Calculated properties

Formula; Symmetry; Method; Result
Na2CeNpBr8 (sodium cerium neptunium bromide); #2; r²SCAN+U shifted to the HSE06 gap; "static index of refraction (electronic only) 1.73; optical dielectric constant 3.00; refractive index at 589 nm 1.76; optical birefringence (λ → ∞) 0.075; Δn(589 nm) 0.087; reciprocal dispersive power 32"
Tl2CeAs2O6; C2/m; r²SCAN+rVV10 shifted to the HSE06 gap; "static index of refraction (electronic only) 2.28; optical dielectric constant 5.21; refractive index at 589 nm 2.48; optical birefringence (λ → ∞) 0.132; Δn(589 nm) 0.166; direct absorption edge (α = 1 μm⁻¹) 2.24 eV"
CaSn2F6 (calcium tin fluoride); #15; r²SCAN shifted to the HSE06 gap; "static index of refraction (electronic only) 1.78; optical dielectric constant 3.18; refractive index at 589 nm 1.84; optical birefringence (λ → ∞) 0.081; Δn(589 nm) 0.101; reciprocal dispersive power 21"
RbAgFeCl5 (rubidium silver iron chloride); #15; r²SCAN+U+rVV10 shifted to the HSE06 gap; "static index of refraction (electronic only) 1.87; optical dielectric constant 3.49; refractive index at 589 nm 2.05; optical birefringence (λ → ∞) 0.067; Δn(589 nm) 0.800; direct absorption edge (α = 1 μm⁻¹) 1.88 eV"
stannite-type copper zinc silicon selenide; -; r²SCAN shifted to the HSE06 gap; "static index of refraction (electronic only) 2.74; optical dielectric constant 7.48; refractive index at 589 nm 3.03; optical birefringence (λ → ∞) 0.091; Δn(589 nm) 0.245; direct absorption edge (α = 1 μm⁻¹) 1.62 eV"
Cl5FRb2U; #8; r²SCAN+U shifted to the HSE06 gap; "static index of refraction (electronic only) 1.63; optical dielectric constant 2.66; refractive index at 589 nm 1.65; optical birefringence (λ → ∞) 0.024; Δn(589 nm) 0.026; reciprocal dispersive power 39"
GaO6TbTe; #149; r²SCAN shifted to the HSE06 gap; "static index of refraction (electronic only) 1.86; optical dielectric constant 3.48; refractive index at 589 nm 1.89; optical birefringence (λ → ∞) 0.030; Δn(589 nm) 0.031; reciprocal dispersive power 50"
Rb2K5Au3O2; I4/mmm; r²SCAN shifted to the HSE06 gap; "static index of refraction (electronic only) 2.03; optical dielectric constant 4.10; refractive index at 589 nm 2.23; optical birefringence (λ → ∞) 0.078; Δn(589 nm) 0.180; direct absorption edge (α = 1 μm⁻¹) 1.60 eV"
PrBr2; R3m; r²SCAN+rVV10 shifted to the HSE06 gap; "static index of refraction (electronic only) 2.40; optical dielectric constant 5.77; refractive index at 589 nm 2.66; optical birefringence (λ → ∞) 0.484; Δn(589 nm) 0.762; direct absorption edge (α = 1 μm⁻¹) 1.55 eV"
C11H11NO5Zn; #2; r²SCAN+rVV10 shifted to the HSE06 gap; "static index of refraction (electronic only) 1.68; optical dielectric constant 2.83; refractive index at 589 nm 1.72; optical birefringence (λ → ∞) 0.144; Δn(589 nm) 0.152; reciprocal dispersive power 28"
AsHg3O5; #14; r²SCAN shifted to the HSE06 gap; "static index of refraction (electronic only) 2.18; optical dielectric constant 4.77; refractive index at 589 nm 2.33; optical birefringence (λ → ∞) 0.161; Δn(589 nm) 0.260; direct absorption edge (α = 1 μm⁻¹) 2.75 eV"
C22H28N4O6; #2; r²SCAN+rVV10 shifted to the HSE06 gap; "static index of refraction (electronic only) 1.70; optical dielectric constant 2.88; refractive index at 589 nm 1.73; optical birefringence (λ → ∞) 0.257; Δn(589 nm) 0.281; reciprocal dispersive power 33"
Cs4ReO5; I4; r²SCAN+rVV10 shifted to the HSE06 gap; "static index of refraction (electronic only) 1.93; optical dielectric constant 3.71; refractive index at 589 nm 2.33; optical birefringence (λ → ∞) 0.121; Δn(589 nm) 0.542; direct absorption edge (α = 1 μm⁻¹) 2.02 eV"
B2CdO6Pb2; #12; r²SCAN shifted to the HSE06 gap; "static index of refraction (electronic only) 2.10; optical dielectric constant 4.41; refractive index at 589 nm 2.16; optical birefringence (λ → ∞) 0.152; Δn(589 nm) 0.175; reciprocal dispersive power 24"
Rb2ReBr2Cl4; I4/mmm; r²SCAN+rVV10 shifted to the HSE06 gap; "static index of refraction (electronic only) 1.89; optical dielectric constant 3.58; refractive index at 589 nm 1.96; optical birefringence (λ → ∞) 0.076; Δn(589 nm) 0.101; reciprocal dispersive power 15"
CsRb2U2O7 (cesium rubidium uranium oxide); #63; r²SCAN+U shifted to the HSE06 gap; "static index of refraction (electronic only) 1.96; optical dielectric constant 3.83; refractive index at 589 nm 2.01; optical birefringence (λ → ∞) 0.009; Δn(589 nm) 0.002; reciprocal dispersive power 25"